Relaxed structures from a DFT study of Nb at the coincidence interface of Cu(111) with Ta-terminated WC-type TaN(0001)

They can include metastable forms and reference structures, such as a clean host or a free molecule. Learned potentials proposed many of the starting structures, and made any amorphous part.

A periodic cell (Cu83N27NbTa36), relaxed in r2SCAN with the first 30 atoms held:
147
Lattice="7.5849 4.3791 0 -7.5849 4.3791 0 0 0 25.7241" pbc="T T T"
N 2.486 1.462 21.23
N -0.05 2.927 21.23
N 5.007 2.927 21.23
N -2.579 4.377 21.23
N 2.478 4.377 21.23
N 7.535 4.377 21.23
N -0.042 5.841 21.23
N 5.015 5.841 21.23
N 2.478 7.306 21.23
Ta -0.865 1.463 22.699
Ta -3.431 2.9 22.699
Ta 1.626 2.899 22.699
Ta -5.96 4.403 22.699
Ta -0.904 4.404 22.699
Ta 4.153 4.404 22.699
Ta -3.393 5.842 22.699
Ta 1.664 5.842 22.699
Ta -0.902 7.279 22.699
Cu -1.906 1.466 25.014
Cu 0.795 1.462 24.975
Cu -5.442 3.501 25.014
Cu -0.385 3.5 25.014
Cu 4.672 3.501 25.014
Cu -2.908 3.8 25.014
Cu 2.149 3.8 25.014
Cu -4.434 5.844 25.014
Cu -1.733 5.841 24.975
Cu 0.622 5.845 25.014
Cu 3.324 5.841 24.975
Cu -0.38 8.179 25.014
Cu -0.491 0.752 1.36
Cu -4.227 2.895 1.359
Cu -1.739 2.903 1.351
Cu 0.831 2.897 1.359
Cu 3.317 2.903 1.35
Cu -5.557 5.06 1.358
Cu -3.017 5.13 1.362
Cu -0.5 5.06 1.357
Cu 2.038 5.129 1.358
Cu 4.558 5.06 1.358
Cu -1.698 7.273 1.359
Cu 0.79 7.282 1.355
Cu -3.002 2.149 3.418
Cu 2.054 2.148 3.416
Cu -0.474 2.165 3.416
Cu -6.811 4.343 3.42
Cu -4.274 4.344 3.415
Cu -1.753 4.342 3.419
Cu 0.784 4.348 3.413
Cu 3.305 4.345 3.415
Cu 5.842 4.344 3.413
Cu -3.006 6.543 3.415
Cu -0.476 6.527 3.42
Cu 2.053 6.539 3.414
Cu -1.736 1.412 5.468
Cu 0.783 1.407 5.473
Cu -5.544 3.591 5.47
Cu -3.015 3.596 5.481
Cu -0.484 3.603 5.474
Cu 2.044 3.598 5.468
Cu 4.575 3.602 5.471
Cu -4.273 5.787 5.473
Cu -1.757 5.79 5.469
Cu 0.783 5.792 5.476
Cu 3.311 5.788 5.471
Cu -0.486 7.973 5.486
Cu -0.474 0.656 7.54
Cu -4.29 2.841 7.54
Cu -1.741 2.856 7.538
Cu 0.773 2.854 7.522
Cu 3.308 2.853 7.525
Cu -5.537 5.029 7.51
Cu -3.021 5.039 7.549
Cu 2.044 5.041 7.526
Cu -0.499 5.062 7.512
Cu 4.592 5.057 7.511
Cu -1.769 7.23 7.543
Cu 0.777 7.226 7.56
Cu 2.022 2.089 9.547
Cu 3.373 4.325 9.543
Cu -3.014 2.138 9.589
Cu -0.478 2.079 9.608
Cu -6.758 4.296 9.605
Cu -4.291 4.261 9.599
Cu -1.732 4.319 9.584
Cu 0.723 4.306 9.554
Cu 5.848 4.304 9.592
Cu 2.021 6.426 9.639
Cu -3.062 6.465 9.638
Cu -0.534 6.525 9.607
Cu -2.926 3.666 11.649
Cu -1.858 1.344 11.67
Cu -5.487 3.379 11.728
Cu -0.479 3.422 11.688
Cu 4.762 3.441 11.72
Nb 2.153 3.669 11.691
Cu -4.419 5.613 11.681
Cu -1.78 5.731 11.735
Cu 0.564 5.771 11.7
Cu 3.399 5.822 11.73
Cu -0.372 8.08 11.664
Cu 0.782 1.372 11.757
Ta -0.876 1.472 14.012
Ta -3.429 2.92 14.012
Ta -5.951 4.401 14.019
Ta -0.884 4.415 14.017
Ta 4.149 4.405 14.022
Ta 1.669 5.839 14.01
Ta -3.394 5.875 14.011
Ta -0.895 7.295 14.015
Ta 1.609 2.898 14.104
N 2.502 1.457 15.507
N -0.073 2.939 15.513
N 5.008 2.936 15.488
N -2.575 4.394 15.475
N 2.483 4.389 15.497
N 7.537 4.388 15.483
N -0.038 5.849 15.485
N 5.014 5.852 15.487
N 2.481 7.316 15.485
Ta -0.892 1.469 16.914
Ta -3.417 2.93 16.908
Ta 1.638 2.927 16.932
Ta -5.945 4.387 16.914
Ta -0.892 4.391 16.914
Ta 4.168 4.39 16.916
Ta -3.415 5.847 16.913
Ta 1.64 5.85 16.914
Ta -0.888 7.308 16.91
N 2.484 1.465 18.365
N -0.05 2.927 18.365
N 5.011 2.927 18.361
N -2.576 4.386 18.36
N 2.482 4.388 18.365
N 7.538 4.386 18.361
N -0.046 5.847 18.361
N 5.01 5.848 18.36
N 2.482 7.306 18.36
Ta -0.89 1.464 19.808
Ta -3.418 2.925 19.806
Ta 1.639 2.925 19.811
Ta -5.946 4.383 19.808
Ta -0.89 4.384 19.808
Ta 4.168 4.383 19.808
Ta -3.418 5.844 19.808
Ta 1.638 5.844 19.807
Ta -0.889 7.304 19.806

A periodic cell (Cu83N27NbTa36), relaxed in r2SCAN with the first 30 atoms held:
147
Lattice="7.5849 4.3791 0 -7.5849 4.3791 0 0 0 25.7241" pbc="T T T"
N 2.486 1.462 21.23
N -0.05 2.927 21.23
N 5.007 2.927 21.23
N -2.579 4.377 21.23
N 2.478 4.377 21.23
N 7.535 4.377 21.23
N -0.042 5.841 21.23
N 5.015 5.841 21.23
N 2.478 7.306 21.23
Ta -0.865 1.463 22.699
Ta -3.431 2.9 22.699
Ta 1.626 2.899 22.699
Ta -5.96 4.403 22.699
Ta -0.904 4.404 22.699
Ta 4.153 4.404 22.699
Ta -3.393 5.842 22.699
Ta 1.664 5.842 22.699
Ta -0.902 7.279 22.699
Cu -1.906 1.466 25.014
Cu 0.795 1.462 24.975
Cu -5.442 3.501 25.014
Cu -0.385 3.5 25.014
Cu 4.672 3.501 25.014
Cu -2.908 3.8 25.014
Cu 2.149 3.8 25.014
Cu -4.434 5.844 25.014
Cu -1.733 5.841 24.975
Cu 0.622 5.845 25.014
Cu 3.324 5.841 24.975
Cu -0.38 8.179 25.014
Cu -0.451 0.704 1.364
Cu -4.189 2.847 1.353
Cu 0.867 2.844 1.353
Cu -1.703 2.855 1.353
Cu 3.356 2.856 1.351
Cu -5.517 5.012 1.356
Cu -0.46 5.01 1.357
Cu 4.597 5.011 1.357
Cu -2.98 5.084 1.365
Cu 2.075 5.082 1.365
Cu -1.661 7.226 1.355
Cu 0.827 7.234 1.35
Cu -2.937 2.058 3.417
Cu -0.41 2.075 3.416
Cu 2.124 2.059 3.415
Cu 0.853 4.25 3.407
Cu -6.74 4.253 3.413
Cu -4.204 4.257 3.409
Cu -1.684 4.255 3.419
Cu 3.375 4.255 3.418
Cu 5.912 4.255 3.411
Cu -0.405 6.436 3.414
Cu -2.935 6.455 3.421
Cu 2.122 6.452 3.416
Cu -1.647 1.28 5.47
Cu 0.878 1.278 5.46
Cu -5.44 3.468 5.465
Cu -2.921 3.471 5.473
Cu -0.387 3.468 5.47
Cu 2.145 3.469 5.478
Cu 4.68 3.476 5.472
Cu 0.887 5.646 5.458
Cu -4.172 5.66 5.471
Cu -1.648 5.659 5.48
Cu 3.409 5.654 5.481
Cu -0.384 7.844 5.472
Cu -0.36 0.49 7.524
Cu -4.165 2.674 7.539
Cu -1.641 2.693 7.522
Cu 0.9 2.676 7.519
Cu 3.452 2.697 7.519
Cu -5.412 4.872 7.504
Cu -2.891 4.876 7.549
Cu -0.348 4.859 7.519
Cu 4.715 4.877 7.541
Cu 0.908 7.036 7.501
Cu -1.621 7.065 7.545
Cu 2.175 4.862 7.562
Cu 2.219 1.909 9.533
Cu -6.633 4.058 9.518
Cu -2.895 1.915 9.594
Cu -0.383 1.902 9.566
Cu 0.936 4.03 9.611
Cu -4.153 4.066 9.588
Cu -1.574 4.105 9.586
Cu 3.522 4.114 9.602
Cu 6.017 4.074 9.641
Cu -0.343 6.238 9.557
Cu -2.863 6.282 9.618
Cu 2.158 6.251 9.64
Cu -2.773 3.385 11.602
Cu 2.39 3.356 11.628
Cu -4.146 5.424 11.623
Cu -0.174 7.567 11.579
Cu -1.799 1.073 11.699
Nb 0.891 1.125 11.729
Cu 0.825 5.333 11.675
Cu -1.613 5.52 11.732
Cu 3.404 5.527 11.734
Cu -5.31 3.204 11.791
Cu 4.835 3.229 11.788
Cu -0.377 3.256 11.755
Ta -0.887 1.505 14.043
Ta -3.454 2.941 14.006
Ta 1.603 2.956 14.018
Ta -0.904 4.429 14.025
Ta 4.146 4.431 14.034
Ta -3.409 5.905 14.013
Ta 1.652 5.902 14.02
Ta -0.932 7.343 14.004
Ta -5.948 4.412 14.079
N -0.063 0.036 15.497
N 2.473 1.506 15.494
N -0.061 2.961 15.497
N 4.996 2.957 15.489
N -2.587 4.417 15.482
N 2.468 4.415 15.489
N -0.06 5.879 15.483
N 4.995 5.872 15.495
N 2.477 7.321 15.511
Ta -0.902 1.488 16.921
Ta -3.425 2.949 16.914
Ta 1.63 2.951 16.916
Ta -5.954 4.407 16.928
Ta -0.9 4.41 16.915
Ta 4.157 4.407 16.917
Ta -3.428 5.867 16.913
Ta 1.627 5.866 16.915
Ta -0.899 7.327 16.913
N 2.476 1.482 18.364
N -0.054 2.941 18.363
N 5.004 2.939 18.361
N -2.583 4.399 18.361
N 2.474 4.4 18.362
N 7.53 4.399 18.365
N -0.054 5.86 18.361
N 5.002 5.86 18.362
N 2.476 7.317 18.363
Ta -0.894 1.472 19.809
Ta -3.421 2.931 19.808
Ta 1.635 2.932 19.809
Ta -5.949 4.39 19.81
Ta -0.893 4.391 19.808
Ta 4.164 4.39 19.808
Ta -3.422 5.851 19.808
Ta 1.634 5.85 19.808
Ta -0.893 7.31 19.808

A periodic cell (Cu83N27NbTa36), relaxed in r2SCAN with the first 30 atoms held:
147
Lattice="7.5849 4.3791 0 -7.5849 4.3791 0 0 0 25.7241" pbc="T T T"
N 2.486 1.462 21.23
N -0.05 2.927 21.23
N 5.007 2.927 21.23
N -2.579 4.377 21.23
N 2.478 4.377 21.23
N 7.535 4.377 21.23
N -0.042 5.841 21.23
N 5.015 5.841 21.23
N 2.478 7.306 21.23
Ta -0.865 1.463 22.699
Ta -3.431 2.9 22.699
Ta 1.626 2.899 22.699
Ta -5.96 4.403 22.699
Ta -0.904 4.404 22.699
Ta 4.153 4.404 22.699
Ta -3.393 5.842 22.699
Ta 1.664 5.842 22.699
Ta -0.902 7.279 22.699
Cu -1.906 1.466 25.014
Cu 0.795 1.462 24.975
Cu -5.442 3.501 25.014
Cu -0.385 3.5 25.014
Cu 4.672 3.501 25.014
Cu -2.908 3.8 25.014
Cu 2.149 3.8 25.014
Cu -4.434 5.844 25.014
Cu -1.733 5.841 24.975
Cu 0.622 5.845 25.014
Cu 3.324 5.841 24.975
Cu -0.38 8.179 25.014
Cu -0.48 0.77 1.362
Cu -4.219 2.914 1.359
Cu -1.734 2.924 1.351
Cu 0.839 2.916 1.36
Cu 3.327 2.919 1.351
Cu -5.55 5.081 1.36
Cu -0.492 5.079 1.362
Cu 4.565 5.081 1.363
Cu -3.007 5.151 1.359
Cu 2.047 5.151 1.361
Cu -1.691 7.295 1.362
Cu 0.801 7.304 1.351
Cu -2.99 2.184 3.421
Cu -0.469 2.206 3.412
Cu 2.066 2.186 3.421
Cu -6.795 4.382 3.423
Cu -4.258 4.383 3.405
Cu -1.736 4.382 3.422
Cu 0.799 4.383 3.422
Cu 3.318 4.37 3.413
Cu 5.855 4.383 3.421
Cu -2.987 6.578 3.421
Cu -0.45 6.569 3.413
Cu 2.068 6.577 3.421
Cu -1.73 1.468 5.485
Cu 0.783 1.476 5.461
Cu 2.063 3.645 5.489
Cu 4.594 3.646 5.486
Cu -5.518 3.654 5.468
Cu -2.992 3.652 5.467
Cu -0.468 3.661 5.49
Cu -4.253 5.843 5.466
Cu 0.812 5.846 5.489
Cu 3.331 5.819 5.462
Cu -1.704 5.853 5.461
Cu -0.456 8.035 5.486
Cu -0.472 0.741 7.54
Cu -4.257 2.888 7.497
Cu -5.547 5.136 7.497
Cu -2.956 5.128 7.496
Cu 4.597 5.099 7.54
Cu -1.713 7.311 7.541
Cu -1.738 2.934 7.558
Cu 0.782 2.932 7.551
Cu 3.33 2.907 7.558
Cu -0.443 5.129 7.552
Cu 2.072 5.091 7.551
Cu 0.82 7.31 7.56
Cu -2.979 2.159 9.606
Cu -0.475 2.165 9.623
Cu 2.018 2.266 9.633
Cu -6.816 4.393 9.608
Nb -4.254 4.383 9.63
Cu -1.64 4.388 9.635
Cu 0.802 4.384 9.634
Cu 3.364 4.385 9.623
Cu 5.86 4.383 9.62
Cu 2.03 6.495 9.636
Cu -2.966 6.598 9.608
Cu -0.48 6.599 9.623
Cu 0.806 1.42 11.735
Cu -1.867 1.451 11.695
Cu -0.335 3.481 11.725
Cu 4.678 3.537 11.698
Cu 2.152 3.849 11.725
Cu 0.588 5.818 11.724
Cu -4.44 5.906 11.748
Cu -1.768 5.86 11.735
Cu 3.365 5.87 11.734
Cu -0.4 8.16 11.698
Cu -5.477 3.464 11.751
Cu -2.846 3.781 11.751
Ta -0.863 1.47 14.016
Ta -3.437 2.893 14.025
Ta 1.623 2.901 14.027
Ta -5.961 4.413 14.026
Ta -0.899 4.405 14.027
Ta 4.145 4.399 14.016
Ta -3.383 5.838 14.026
Ta 1.665 5.837 14.027
Ta -0.895 7.273 14.016
N 2.489 1.465 15.494
N -0.052 2.928 15.492
N 5.008 2.924 15.486
N -2.576 4.373 15.493
N 2.478 4.374 15.492
N 7.537 4.379 15.486
N -0.039 5.842 15.492
N 5.012 5.841 15.486
N 2.475 7.306 15.493
Ta -0.891 1.461 16.912
Ta -3.418 2.922 16.915
Ta 1.639 2.922 16.916
Ta -5.946 4.381 16.915
Ta -0.889 4.381 16.915
Ta 4.168 4.38 16.912
Ta -3.418 5.84 16.915
Ta 1.638 5.841 16.915
Ta -0.889 7.302 16.912
N 2.482 1.462 18.362
N -0.048 2.922 18.361
N 5.01 2.922 18.36
N -2.576 4.381 18.362
N 2.482 4.381 18.361
N 7.537 4.381 18.36
N -0.047 5.842 18.361
N 5.01 5.84 18.36
N 2.481 7.301 18.362
Ta -0.891 1.462 19.807
Ta -3.418 2.922 19.807
Ta 1.639 2.922 19.808
Ta -5.946 4.381 19.807
Ta -0.89 4.381 19.808
Ta 4.167 4.381 19.807
Ta -3.419 5.841 19.807
Ta 1.638 5.841 19.808
Ta -0.89 7.301 19.807

A periodic cell (Cu83N27NbTa36), relaxed in r2SCAN with the first 30 atoms held:
147
Lattice="7.5849 4.3791 0 -7.5849 4.3791 0 0 0 25.7241" pbc="T T T"
N 2.486 1.462 21.23
N -0.05 2.927 21.23
N 5.007 2.927 21.23
N -2.579 4.377 21.23
N 2.478 4.377 21.23
N 7.535 4.377 21.23
N -0.042 5.841 21.23
N 5.015 5.841 21.23
N 2.478 7.306 21.23
Ta -0.865 1.463 22.699
Ta -3.431 2.9 22.699
Ta 1.626 2.899 22.699
Ta -5.96 4.403 22.699
Ta -0.904 4.404 22.699
Ta 4.153 4.404 22.699
Ta -3.393 5.842 22.699
Ta 1.664 5.842 22.699
Ta -0.902 7.279 22.699
Cu -1.906 1.466 25.014
Cu 0.795 1.462 24.975
Cu -5.442 3.501 25.014
Cu -0.385 3.5 25.014
Cu 4.672 3.501 25.014
Cu -2.908 3.8 25.014
Cu 2.149 3.8 25.014
Cu -4.434 5.844 25.014
Cu -1.733 5.841 24.975
Cu 0.622 5.845 25.014
Cu 3.324 5.841 24.975
Cu -0.38 8.179 25.014
Cu -0.493 0.757 1.357
Cu -4.232 2.9 1.36
Cu -1.745 2.906 1.353
Cu 0.822 2.901 1.36
Cu 3.313 2.908 1.352
Cu -5.563 5.062 1.358
Cu -3.028 5.136 1.357
Cu -0.506 5.063 1.358
Cu 2.031 5.131 1.359
Cu 4.551 5.064 1.359
Cu -1.704 7.278 1.36
Cu 0.783 7.286 1.354
Cu -3.016 2.154 3.422
Cu -0.489 2.17 3.42
Cu 2.041 2.156 3.41
Cu -6.82 4.348 3.42
Cu -4.286 4.35 3.415
Cu -1.773 4.353 3.41
Cu 0.769 4.354 3.416
Cu 3.294 4.351 3.419
Cu 5.837 4.356 3.406
Cu -3.016 6.549 3.419
Cu -0.487 6.533 3.422
Cu 2.041 6.54 3.412
Cu -1.756 1.421 5.48
Cu 0.764 1.419 5.468
Cu -5.557 3.592 5.463
Cu -3.036 3.607 5.483
Cu -0.52 3.622 5.459
Cu 2.026 3.607 5.466
Cu 4.573 3.622 5.459
Cu -4.292 5.797 5.465
Cu -1.772 5.801 5.48
Cu 0.767 5.793 5.483
Cu 3.292 5.792 5.485
Cu -0.496 7.988 5.483
Cu -4.316 2.85 7.547
Cu -1.788 2.869 7.542
Cu 0.714 2.885 7.501
Cu 3.318 2.881 7.497
Cu -5.565 5.032 7.504
Cu -3.05 5.047 7.548
Cu -0.522 5.067 7.535
Cu 4.563 5.068 7.538
Cu -1.767 7.249 7.538
Cu 0.758 7.225 7.544
Cu -0.497 0.671 7.55
Cu 2.02 5.03 7.555
Cu -3.067 2.147 9.617
Cu -0.594 2.073 9.62
Nb 1.996 2.163 9.638
Cu -6.83 4.266 9.606
Cu -4.304 4.264 9.63
Cu -1.745 4.31 9.608
Cu 5.779 4.303 9.614
Cu 0.692 4.372 9.627
Cu 3.337 4.369 9.622
Cu -3.006 6.447 9.609
Cu -0.544 6.525 9.618
Cu 1.991 6.46 9.626
Cu -0.512 8.078 11.648
Cu -1.965 1.346 11.73
Cu -5.565 3.418 11.709
Cu -0.44 3.407 11.713
Cu 4.519 3.396 11.7
Cu -2.96 3.692 11.662
Cu 2.054 3.803 11.72
Cu -1.829 5.76 11.749
Cu 0.519 5.771 11.747
Cu 3.278 5.809 11.746
Cu 0.696 1.331 11.78
Cu -4.512 5.655 11.802
Ta -0.874 1.478 14.04
Ta -3.429 2.911 14.016
Ta 1.632 2.895 14.01
Ta -5.942 4.417 14.03
Ta -0.891 4.413 14.018
Ta 4.167 4.419 14.019
Ta 1.664 5.854 14.029
Ta -0.896 7.285 14.01
Ta -3.382 5.858 14.054
N 2.495 1.469 15.5
N -0.045 2.935 15.489
N 5.015 2.939 15.494
N -2.572 4.387 15.496
N 2.483 4.384 15.485
N 7.539 4.387 15.49
N -0.036 5.85 15.489
N 5.016 5.851 15.494
N 2.483 7.315 15.493
Ta -0.886 1.468 16.917
Ta -3.414 2.929 16.915
Ta 1.643 2.929 16.913
Ta -5.943 4.387 16.917
Ta -0.885 4.387 16.914
Ta 4.17 4.388 16.915
Ta -3.413 5.848 16.921
Ta 1.643 5.847 16.914
Ta -0.885 7.309 16.913
N 2.484 1.468 18.363
N -0.043 2.927 18.361
N 5.013 2.928 18.362
N -2.572 4.385 18.362
N 2.483 4.385 18.36
N 7.54 4.385 18.362
N -0.044 5.846 18.36
N 5.012 5.846 18.362
N 2.484 7.306 18.361
Ta -0.889 1.464 19.808
Ta -3.417 2.924 19.808
Ta 1.64 2.925 19.808
Ta -5.945 4.383 19.808
Ta -0.888 4.383 19.808
Ta 4.168 4.383 19.808
Ta -3.417 5.843 19.809
Ta 1.639 5.843 19.807
Ta -0.888 7.303 19.808

A periodic cell (Cu84N27NbTa36), relaxed in r2SCAN with the first 30 atoms held:
148
Lattice="7.5849 4.3791 0 -7.5849 4.3791 0 0 0 25.7241" pbc="T T T"
N 2.486 1.462 21.23
N -0.05 2.927 21.23
N 5.007 2.927 21.23
N -2.579 4.377 21.23
N 2.478 4.377 21.23
N 7.535 4.377 21.23
N -0.042 5.841 21.23
N 5.015 5.841 21.23
N 2.478 7.306 21.23
Ta -0.865 1.463 22.699
Ta -3.431 2.9 22.699
Ta 1.626 2.899 22.699
Ta -5.96 4.403 22.699
Ta -0.904 4.404 22.699
Ta 4.153 4.404 22.699
Ta -3.393 5.842 22.699
Ta 1.664 5.842 22.699
Ta -0.902 7.279 22.699
Cu -1.906 1.466 25.014
Cu 0.795 1.462 24.975
Cu -5.442 3.501 25.014
Cu -0.385 3.5 25.014
Cu 4.672 3.501 25.014
Cu -2.908 3.8 25.014
Cu 2.149 3.8 25.014
Cu -4.434 5.844 25.014
Cu -1.733 5.841 24.975
Cu 0.622 5.845 25.014
Cu 3.324 5.841 24.975
Cu -0.38 8.179 25.014
Cu -0.477 0.785 1.342
Cu -4.21 2.931 1.344
Cu -1.725 2.934 1.335
Cu 0.846 2.932 1.34
Cu 3.329 2.938 1.333
Cu -5.547 5.091 1.349
Cu -0.488 5.093 1.341
Cu 4.571 5.092 1.346
Cu -3.008 5.166 1.343
Cu 2.054 5.168 1.343
Cu -1.685 7.306 1.346
Cu 0.803 7.314 1.34
Cu -2.974 2.211 3.389
Cu -0.448 2.225 3.379
Cu 2.076 2.214 3.386
Cu -6.788 4.4 3.397
Cu -4.254 4.409 3.391
Cu -1.731 4.406 3.377
Cu 0.812 4.415 3.377
Cu 3.334 4.409 3.389
Cu 5.868 4.403 3.388
Cu -2.99 6.607 3.387
Cu -0.448 6.587 3.391
Cu 2.083 6.61 3.393
Cu -1.698 1.493 5.421
Cu 0.817 1.491 5.421
Cu -2.981 3.695 5.425
Cu -0.444 3.696 5.405
Cu 2.089 3.701 5.422
Cu 4.61 3.688 5.442
Cu -4.259 5.886 5.441
Cu -1.731 5.885 5.408
Cu 0.832 5.89 5.435
Cu 3.359 5.886 5.433
Cu -5.512 3.693 5.457
Cu -0.451 8.051 5.454
Cu -1.699 2.972 7.436
Cu 0.845 2.965 7.418
Cu -0.47 5.196 7.405
Cu -0.415 0.761 7.473
Cu -4.238 2.976 7.485
Cu 3.349 2.98 7.504
Cu -5.509 5.169 7.524
Cu -3.002 5.181 7.457
Cu 2.119 5.174 7.478
Cu 4.639 5.151 7.468
Cu -1.713 7.338 7.512
Cu 0.827 7.349 7.551
Cu 0.729 4.456 9.344
Cu -0.38 2.265 9.428
Cu -1.766 4.476 9.417
Cu -2.949 2.219 9.472
Cu -4.226 4.428 9.525
Cu 5.964 4.451 9.507
Cu 2.107 2.312 9.613
Cu 3.421 4.429 9.575
Cu -6.675 4.46 9.642
Cu 2.097 6.557 9.605
Cu -2.982 6.65 9.583
Cu -0.462 6.657 9.617
Cu -0.685 3.826 11.415
Cu -1.445 1.6 11.46
Cu -3.039 3.496 11.516
Cu 0.872 2.076 11.745
Nb 1.7 4.555 11.661
Cu -2.279 5.646 11.71
Cu 3.425 2.885 11.777
Cu 5.564 3.639 11.78
Cu -4.829 5.08 11.793
Cu 3.947 5.548 11.769
Cu -0.058 6.234 11.925
Cu 2.212 7.2 11.924
Cu 0.223 8.59 11.919
Ta -0.882 1.432 13.992
Ta -3.446 2.912 14.001
Ta -0.881 4.387 13.98
Ta -3.427 5.833 14.049
Ta 1.666 2.907 14.052
Ta -5.95 4.377 14.082
Ta 4.152 4.364 14.056
Ta 1.635 5.838 14.094
Ta -0.91 7.307 14.082
N 2.488 1.451 15.524
N -0.051 2.918 15.48
N 5 2.914 15.521
N -2.574 4.373 15.481
N 2.478 4.371 15.515
N 7.529 4.379 15.511
N -0.062 5.83 15.51
N 5.004 5.835 15.486
N 2.488 7.307 15.523
Ta -0.894 1.461 16.913
Ta -3.415 2.917 16.915
Ta 1.634 2.916 16.929
Ta -5.948 4.378 16.938
Ta -0.894 4.372 16.91
Ta 4.166 4.378 16.932
Ta -3.418 5.833 16.929
Ta 1.636 5.838 16.938
Ta -0.894 7.295 16.937
N 2.481 1.459 18.374
N -0.051 2.919 18.364
N 5.007 2.918 18.375
N -2.575 4.375 18.365
N 2.479 4.377 18.374
N 7.534 4.381 18.372
N -0.05 5.835 18.371
N 5.01 5.84 18.366
N 2.483 7.298 18.372
Ta -0.891 1.461 19.81
Ta -3.418 2.92 19.811
Ta 1.637 2.92 19.813
Ta -5.947 4.379 19.816
Ta -0.891 4.378 19.809
Ta 4.166 4.38 19.814
Ta -3.419 5.839 19.814
Ta 1.637 5.839 19.815
Ta -0.891 7.299 19.815

A periodic cell (Cu84N27NbTa36), relaxed in r2SCAN with the first 30 atoms held:
148
Lattice="7.5849 4.3791 0 -7.5849 4.3791 0 0 0 25.7241" pbc="T T T"
N 2.486 1.462 21.23
N -0.05 2.927 21.23
N 5.007 2.927 21.23
N -2.579 4.377 21.23
N 2.478 4.377 21.23
N 7.535 4.377 21.23
N -0.042 5.841 21.23
N 5.015 5.841 21.23
N 2.478 7.306 21.23
Ta -0.865 1.463 22.699
Ta -3.431 2.9 22.699
Ta 1.626 2.899 22.699
Ta -5.96 4.403 22.699
Ta -0.904 4.404 22.699
Ta 4.153 4.404 22.699
Ta -3.393 5.842 22.699
Ta 1.664 5.842 22.699
Ta -0.902 7.279 22.699
Cu -1.906 1.466 25.014
Cu 0.795 1.462 24.975
Cu -5.442 3.501 25.014
Cu -0.385 3.5 25.014
Cu 4.672 3.501 25.014
Cu -2.908 3.8 25.014
Cu 2.149 3.8 25.014
Cu -4.434 5.844 25.014
Cu -1.733 5.841 24.975
Cu 0.622 5.845 25.014
Cu 3.324 5.841 24.975
Cu -0.38 8.179 25.014
Cu -0.482 0.795 1.343
Cu -4.212 2.941 1.338
Cu -1.726 2.946 1.337
Cu 0.844 2.939 1.344
Cu 3.327 2.943 1.337
Cu -5.548 5.097 1.343
Cu -0.491 5.102 1.342
Cu 4.566 5.101 1.344
Cu -3.007 5.175 1.341
Cu 2.05 5.175 1.336
Cu -1.688 7.319 1.346
Cu 0.798 7.325 1.333
Cu -2.98 2.231 3.38
Cu -0.455 2.243 3.391
Cu 2.073 2.215 3.384
Cu -6.797 4.421 3.388
Cu -4.251 4.424 3.381
Cu -1.727 4.428 3.388
Cu 0.807 4.426 3.376
Cu 3.324 4.42 3.384
Cu 5.853 4.426 3.388
Cu -2.987 6.619 3.393
Cu -0.457 6.609 3.384
Cu 2.074 6.624 3.374
Cu -1.723 1.53 5.434
Cu 0.804 1.515 5.439
Cu -5.517 3.722 5.42
Cu -2.97 3.727 5.415
Cu -0.445 3.722 5.433
Cu 2.075 3.686 5.401
Cu 4.593 3.709 5.448
Cu -4.25 5.897 5.444
Cu -1.716 5.912 5.438
Cu 0.812 5.909 5.413
Cu 3.345 5.905 5.406
Cu -0.479 8.097 5.425
Cu -4.215 3.028 7.41
Cu 2.089 5.129 7.38
Cu 0.769 7.416 7.434
Cu -0.454 0.816 7.479
Cu -1.71 3.013 7.465
Cu 0.83 2.999 7.475
Cu 3.342 2.994 7.509
Cu -5.51 5.195 7.514
Cu -2.981 5.212 7.48
Cu -0.438 5.219 7.489
Cu 4.595 5.185 7.488
Cu -1.718 7.379 7.518
Cu 2.061 6.587 9.224
Cu -3.009 2.26 9.501
Cu -0.408 2.308 9.453
Cu -1.735 4.51 9.476
Cu 0.807 4.506 9.52
Cu 5.897 4.508 9.521
Cu 2.116 2.299 9.589
Cu -4.225 4.446 9.556
Cu -6.71 4.491 9.6
Cu 3.319 4.475 9.612
Cu -2.982 6.708 9.571
Cu -0.434 6.733 9.663
Cu -1.472 1.621 11.493
Cu -0.589 3.836 11.479
Cu -2.943 3.492 11.591
Nb 2.175 7.15 11.587
Cu 0.903 2.103 11.688
Cu 3.358 2.99 11.75
Cu -2.331 5.666 11.67
Cu 5.575 3.599 11.764
Cu 1.673 4.514 11.806
Cu 3.94 5.45 11.784
Cu -4.788 5.145 11.855
Cu 0.176 8.653 11.923
Cu -0.094 6.133 11.97
Ta -0.887 1.453 14.016
Ta -3.434 2.907 14.017
Ta 1.641 2.888 14.049
Ta -0.893 4.377 13.999
Ta -3.414 5.832 14.039
Ta -5.957 4.358 14.081
Ta 4.152 4.357 14.054
Ta 1.643 5.822 14.071
Ta -0.886 7.304 14.074
N 2.484 1.453 15.514
N -0.047 2.912 15.493
N 5.007 2.912 15.515
N -2.575 4.371 15.494
N 2.483 4.36 15.518
N 7.53 4.375 15.516
N -0.053 5.829 15.508
N 5.005 5.829 15.497
N 2.48 7.289 15.515
Ta -0.893 1.456 16.92
Ta -3.417 2.914 16.922
Ta 1.637 2.913 16.928
Ta -5.947 4.374 16.938
Ta -0.892 4.372 16.916
Ta 4.167 4.373 16.93
Ta -3.418 5.831 16.927
Ta 1.638 5.831 16.935
Ta -0.893 7.292 16.935
N 2.481 1.457 18.373
N -0.05 2.917 18.367
N 5.008 2.915 18.373
N -2.575 4.375 18.367
N 2.48 4.374 18.373
N 7.535 4.378 18.373
N -0.049 5.833 18.371
N 5.01 5.837 18.369
N 2.482 7.295 18.373
Ta -0.891 1.46 19.812
Ta -3.418 2.919 19.812
Ta 1.638 2.919 19.813
Ta -5.947 4.378 19.815
Ta -0.89 4.378 19.811
Ta 4.167 4.378 19.814
Ta -3.419 5.838 19.813
Ta 1.637 5.838 19.814
Ta -0.89 7.298 19.815
